Computed values

PET-MAD-S 1.6 (machine-learned potential) run on In2Ge2Ga2TeSe5 [Amm2] (remark: doubtful: the cell and its end members may not have kept one structure) finished: energy of mixing from InGeGaTe3 and InGeGaSe3 in the I4mm structure = -1.424 meV/atom
DFT (LDA) run on In₂Ge₂Ga₂Te₃Se₃ [Amm2] (remark: doubtful: it includes the strain energy of another functional's geometry) finished: energy of mixing from InGeGaTe3 and InGeGaSe3 in the I4mm structure = 17.11 meV/atom